First-principles data

amorphous In-Ga-O with In:Ga = 3:1, O atom (bonded to 2 In and 1 Ga; 2.50 Å from the defect) at an O vacancy (charge +2; the missing O was bonded to 4 In; nearest metals In at 2.5 Å, In at 2.6 Å, In at 2.7 Å, In at 2.8 Å and Ga at 2.9 Å) | r2SCAN (remark: such values missed their lab check; a learned potential made the glass) | electric quadrupole coupling constant C_Q of the O-17 nucleus: 3.74 MHz | electric field gradient asymmetry parameter: 0.16